Computed values

zircon thorium germanate by r²SCAN → density 7.09 g/cm³, energy above competing phases -9 meV/atom, cohesive energy 6.55 eV/atom [experiment: density = 7.08 g/cm³ (zircon (β), directly measured density)]
CuYCs2Br6 in Cm, No. 8 by r²SCAN → density 4.30 g/cm³, cohesive energy 3.52 eV/atom
GaSr2H7 in P42/m, No. 84 by r²SCAN+rVV10 → density 3.23 g/cm³, energy above competing phases 62 meV/atom, cohesive energy 2.71 eV/atom
AuZnAgI4 in I-4, No. 82 by r²SCAN → density 5.91 g/cm³, cohesive energy 2.19 eV/atom
MnO6H3As in P21, No. 4 by r²SCAN+rVV10 → density 3.64 g/cm³, energy above competing phases 46 meV/atom, cohesive energy 4.15 eV/atom
Na2BrCl5 in C2/m by r²SCAN+rVV10 → density 2.34 g/cm³, energy above competing phases 51 meV/atom, cohesive energy 2.40 eV/atom
K3V5O14 (potassium pentavanadate) in P31m, No. 157 by r²SCAN+rVV10 → density 3.14 g/cm³, energy above competing phases -8 meV/atom, cohesive energy 5.63 eV/atom
CoSc3C4 in Immm, No. 71 by r²SCAN → density 4.55 g/cm³, energy above competing phases -50 meV/atom, cohesive energy 6.44 eV/atom, states at Fermi level 0.26 per eV per atom
AuAsTe in Pca21, No. 29 by r²SCAN → density 8.13 g/cm³, energy above competing phases 25 meV/atom, cohesive energy 2.90 eV/atom
WSi2N4 in R3m, No. 160 by r²SCAN → density 6.63 g/cm³, energy above competing phases -72 meV/atom, cohesive energy 6.32 eV/atom
ScO(OH)·H2O in P21 by r²SCAN+D4 → density 2.46 g/cm³, energy above competing phases 30 meV/atom [experiment: Sc(OH)3 (Im-3): density = 2.65 g/cm³]
ZrAl2 in Fd-3m by r²SCAN → density 4.57 g/cm³, cohesive energy 4.90 eV/atom, states at Fermi level 0.211 per eV per atom [experiment: ZrAl2 (C14, MgZn2 type Laves phase, P63/mmc): density = 4.56 g/cm³ (calculated from X-ray cell)]